Calculated properties

crystal	case	theory	remark	log10 of the uptake rate on W(110) over that on SiO2 (150 °C)	log10 of the uptake rate on W(110) over that on SiO2 (250 °C)	log10 of the uptake rate on W(110) over that on SiO2 (350 °C)
pair of bare W(110) and, as its reference, amorphous SiO₂ with 4.1 OH/nm²	initial uptake of tetrakis(dimethylamido)zirconium with no inhibitor, P_prec = 10 Pa	transition-state theory on r²SCAN+rVV10 (no better than guessing on published processes)	this method missed its lab check on sticking probabilities; first steps on ideal surfaces, not a film's selectivity; one patch of a glass that a learned potential made; the slab has a lower form; this approach missed its lab check on selectivity; uptake on SiO2 may be too high; uptake on W(110) may be too high	0.0	0.0	0.0